First-principles data

Compound  Space group  Case  Theory  E_vac − E_F [eV]
orthorhombic AcInPd2(101) slab  #62  -  r²SCAN  2.83
hexagonal B6Ba2Rh9(11-20) slab  #191  -  r²SCAN  3.52
BaNiP  Pnma  (201) surface, no spin  r²SCAN  3.01
orthorhombic Ac2HgPd2(001) slab  #59  -  r²SCAN+rVV10  2.51